* interstitial Co in amorphous HfAl$_{2}$O$_{5}$, -1 charge state, Fermi level at the middle of the gap, averaged over supercells using the most stable site in each: PBEsol on r2SCAN geometries (remark: not checked against measurements; a learned potential made the glass; the glass settled further in some cells; an electronic state is unsure) solution energy relative to bulk Co 4.45 eV, solution energy relative to a free Co atom -1.37 eV
* bilayer of α-In2Se3-type Ga2Te3 (fourfold side up) on α-In2Se3-type Ga2Te3 (fourfold side down) in AbBcA BcAaB stacking, bottom-up stacking notation, uppercase anions: rev-vdW-DF2 (remark: not checked against measurements; rough, as the gap is nearly or fully closed; a layer's own planes slip at some shifts, so it may keep its form only by symmetry; sensitive to the choice of valence shells) vertical separation between the closest atomic planes of neighboring layers 2.994 angstrom
* interstitial Ni in amorphous LaAlO$_{3}$, +1 charge state, Fermi level at the middle of the gap, averaged over supercells using the most stable site in each: DFT (r2SCAN) (remark: not checked against measurements; a learned potential made the glass) solution energy relative to bulk Ni 1.16 eV, solution energy relative to a free Ni atom -3.43 eV
* scission of surface-bound Hf(NH)F4 into surface-bound HfF4 and NH on the Hf/N termination of HfN(100): rev-vdW-DF2 transition-state Hf–N bond length for the bond being broken 3.02 angstrom, imaginary frequency of the transition state (magnitude, rigid slab) 100 cm-1, net QTAIM charge on the adsorbate in the transition state -1.69 e, zero-point energy contribution to the forward activation barrier -0.02 eV
* gas-phase dissociative electron attachment e⁻ + Mo(CO)5(py) → Mo(CO)4(py)⁻ + CO, py: pyridine: r2SCAN-D4//ωB97X-D3(BJ) (remark: not checked against measurements) reaction threshold energy from thermochemistry at 0 K 0.21 eV
* free-standing (010) slab of polar orthorhombic (Pca21) Hf$_{0.5}$Zr$_{0.5}$O$_{2}$ with 2 cation layers, [001] polar axis, Hf and Zr on alternating atomic planes, pristine surfaces: LDA on r2SCAN+rVV10 geometries (remark: not checked against measurements; it may have no barrier to the lower form; only metastable) γ$_{surf}$ (mean of both faces) 1.86 J/m^2
* BN (F-43m), interstitial Ta: hybrid DFT (HSE06) (remark: a lower state may be missing; spin-orbit coupling matters here, and is left out; less sure for a partly filled d or f shell; an unsure finite-size correction; the host's gap may be too narrow; the guest may have taken a host atom's site; this method missed its lab check) (5+/3+) transition level above the valence band 0.44 eV, (5+/3+) transition level below the conduction band 5.35 eV
* [TiO(C$_{4}$H$_{6}$O$_{5}$)(H$_{2}$O)$_{4}$]²⁺ in aqueous solution, distorted octahedral, singlet, ligand bound by 1 carboxyl O, protonated at alcohol O and carboxyl O ×2; ligand, in any protonation state: L-malate: B3LYP-D4/C-PCM with no outer waters max. harmonic vib. freq. 3806 cm-1
* α-cristobalite SiO2(101) with 4.9 single silanols per nm², reaction O-As(NMe2)2* + H2O → O-As(NMe2)(OH)* + HNMe2 (co-reactant's ligand exchange; following O-H* + As(NMe2)3 → O-As(NMe2)2* + HNMe2; the grafted As is bonded to one O of the surface), 1.63 nm² cell: transition-state theory on HSE06-D3(BJ)//r2SCAN+rVV10 (remark: r2SCAN+rVV10 missed its lab check on barriers) lg(r/s⁻¹) per vacant site for reaction from the gas phase at 100 °C and 1 Torr -5.0, lg(r/s⁻¹) per vacant site for reaction from the gas phase at 200 °C and 1 Torr -3.6, lg(r/s⁻¹) per vacant site for reaction from the gas phase at 300 °C and 1 Torr -2.6, lg(r/s⁻¹) per vacant site for reaction from the gas phase at 400 °C and 1 Torr -1.9, base-10 logarithm of the forward reaction rate constant (s⁻¹) from the adsorbed complex at 100 °C -3.9, base-10 logarithm of the forward reaction rate constant (s⁻¹) from the adsorbed complex at 200 °C -0.4
* Al(CH$_{3}$)Cl adsorbed on (110)-oriented, Al/Rh-terminated RhAl after prior adsorption of 5.9 Al(CH$_{3}$) per nm², A = 1.01 nm²: rev-vdW-DF2 (remark: this method missed its lab check on clean surfaces) E$_{f}$ (vs. Al(s), CH$_{4}$(g), HCl(g), H$_{2}$(g)) -1.86 eV, adsorption energy difference from the bare surface (positive if weaker) 0.30 eV
* HCl + Ge(OH)(OGeH$_{3}$)$_{3}$ → GeH$_{3}$(OH) + GeCl(OH)(OGeH$_{3}$)$_{2}$ (in water), 1 M undissociated species in pure water, implicit solvent only: LC-ωPBE-D3(BJ)/SMD//B3LYP-D4 (remark: checked against only a few measurements) Gibbs free energy of reaction at 25 °C -27.8 kJ mol⁻¹
* monoclinic hafnium oxide, niobium-carbon pair (Nb$_{\mathrm{Hf}}$–C$_{\mathrm{O}}$), charge +2, spin 1/2, on the O site with 3 Hf at a mean 2.08 Å, about C1 symmetry, nucleus: O with 1 Nb at 2.13 Å and 3 Hf at 2.13 to 2.33 Å, 2.76 Å from the atom with the most spin: hybrid DFT (HSE06) ¹⁷O isotropic hyperfine coupling constant -6.00 MHz, ¹⁷O dipolar hyperfine coupling T (A∥ = a$_{iso}$ + 2T) -2.80 MHz, nuclear quadrupole coupling constant of ¹⁷O 1.14 MHz, electric field gradient asymmetry parameter 0.86, Voronoi spin population of the atom 0.018 electrons, atomic s spin population ρ$_{s}$ (PAW sphere) 0.001 electrons
* clean bixbyite In$_{2}$O$_{3}$(111) surface, surface In atom (bonded to 4 O, and to Cl of the adsorbate; 0.9 Å below the adsorbate-free surface's top heavy atom) beside reacted TaCl5 (split into Cl4Ta (on In and O) and Cl (on In)), θ = 0.56 nm⁻²: r2SCAN+rVV10 (remark: other products may be lower) d$_{min}$(In–O) 2.06 angstrom, longest In–O bond length 2.16 angstrom, distance from surface In to the bonded Cl atom of the adsorbate 2.52 angstrom
* interstitial H near the Si$_{3}$N$_{4}$/Si(111) interface, 0.6 Å into a-Si$_{3}$N$_{4}$ from interface 1, 1 N neighbours at q = +1, 1 Si neighbours at q = -1, E$_{F}$ = E$_{VBM}$(Si), vs. H$_{2}$ molecules: HISS (remark: one site in one model; its depth differs with its charge; not checked against measurements) defect formation energy E$_{f}$ for q = +1 -2.14 eV
* carbon substituting for silicon with added fluorine close to the interface of SiO$_{2}$ with the (0001) and (000-1) faces of 4H-SiC, d = 5.8 Å into 4H-SiC, interface 1: SiO$_{2}$/Si-face 4H-SiC(0001): DFT (r2SCAN) (remark: one site in one model; not checked against measurements) reaction energy of defect passivation against molecular F$_{2}$, with the Fermi level half the band gap above the 4H-SiC valence band edge (positive if endothermic, negative if exothermic) 1.03 eV, passivation reaction energy (negative if exothermic) from HF, releasing 1/2 H$_{2}$, Fermi level at mid-gap of 4H-SiC 3.85 eV
* hydroxylated anatase TiO$_{2}$(001) surface (4.7 terminal OH/nm²), Xe atom (no bond to the surface) of reacted XeF2 (split into Xe (with no bond to the surface) and 2 × F (on Ti)), θ = 0.78 nm⁻²: PBEsol ΔSCF on r2SCAN+rVV10 geometries (remark: its lab check passed, but had no case like this; the real surface's full reconstruction is left out; other products may be lower) Xe 3d5/2 core ionization energy (relative to the vacuum level of the surface with no adsorbate, calibrated using one experimental peak) 675.07 eV
* an O vacancy near the interface of SiO2 on the polar faces of GaN, 3.0 Å into the amorphous SiO2 from interface 1, the Ga face, (0001), of GaN against SiO2, total charge 0, reaction: among the atoms of Si-Si + a free H atom, a step that breaks Ga-O and forms Si-H: RPBE (remark: one path at one site in one model; the start was held apart, and is no minimum; not checked against measurements) reaction energy, ΔE -0.57 eV
* AsH$_{3}$ on unpassivated, bare Ni(111), associative (non-dissociative) adsorption at 1.20 nm⁻²: r2SCAN+rVV10 (remark: at best metastable, as a reacted form is lower in r2SCAN+rVV10) min. d(As–Ni), adsorbate As to surface Ni 2.26 angstrom, largest As-H bond length change upon adsorption -0.006 angstrom
* MgZnSe$_{2}$ (P$\bar{4}$m2), tellurium atom occupying a selenium lattice site (Te$_{\mathrm{Se}}$), ordered alloy, under the most favorable growth conditions for the defect, Δμ_Te = 0 eV and Δμ_Se = -0.59 eV relative to the elemental phases: r2SCAN+rVV10 with HSE06 band edges (remark: an unsure finite-size correction; not checked against measurements) formation energy in the +3 charge state with the Fermi level at the valence band maximum 0.98 eV
* CH$_{3}$C on Al-terminated NiAl(100): r2SCAN+rVV10//rev-vdW-DF2 (remark: the same calculation in rev-vdW-DF2 missed its lab check; some starts fell apart, so it may be short-lived) formation energy ΔE$_{f}$ with respect to gaseous CH$_{4}$ and H$_{2}$ 1.60 eV
* V_Ge center in the near-interface region of SiO$_{2}$-on-Si$_{0.75}$Ge$_{0.25}$(110) with Si$_{0.75}$Ge$_{0.25}$ strained in plane to Si, 2.8 Å into the Si0.75Ge0.25 from interface 1, at a site bonded to 4 Si, Fermi level at the VBM of Si0.75Ge0.25, against Ge: hybrid DFT (HSE06) (remark: one site in one model; the defect moves or rebonds away from this site; not checked against measurements) defect formation energy E$_{f}$ for q = +2 4.46 eV
* an extra Li atom in amorphous TaC, relaxed from the largest voids, mean over sites: RPBE on r2SCAN geometries (remark: the same calculation in r2SCAN missed its lab check; a learned potential made the glass; the glass settled further at some sites; an estimate, as the glass settled further at some sites; single hops understate the barrier to diffusion) E$_{sol}$(TS) of the lowest-barrier hop, ref. bulk Li 0.73 eV
* indium zinc oxide (amorphous, 1 In per 3 Zn), Zn atom (neighbours O at 1.95, 1.98 and 2.05 Å; H at 1.70 Å; nearest metal In at 3.03 Å; 1.7 Å from the defect) at an O vacancy holding one H (charge -1; as H on metal; the missing O was bonded to 1 In and 3 Zn; nearest metals Zn at 1.5 Å, Zn at 1.9 Å, In at 2.2 Å, Zn at 2.7 Å and Zn at 2.9 Å): DFT (r2SCAN) (remark: such values missed their lab check; a learned potential made the glass; it may ionize in a larger cell; metals trap two of the electrons, and in HSE06 such forms are almost never as stable as charge +1) ⁶⁷Zn NQCC (C_Q) 27.1 MHz, quadrupolar asymmetry parameter η$_{Q}$ 0.17
* 4H-silicon carbide (P6$_{3}$mc), complex of a vanadium atom occupying a silicon lattice site and silicon on the carbon site, 4H polytype, charge -1, spin 1, on the quasi-cubic site of C and the quasi-cubic site of Si, about C3v symmetry, nucleus: Si with 4 C at 1.89 to 1.91 Å, 4.33 Å from the atom with the most spin: hybrid DFT (HSE06) (remark: the isotropic part lacks core polarization) ²⁹Si a$_{iso}$ 2.07 MHz, ²⁹Si dipolar hyperfine coupling T (A∥ = a$_{iso}$ + 2T) 0.11 MHz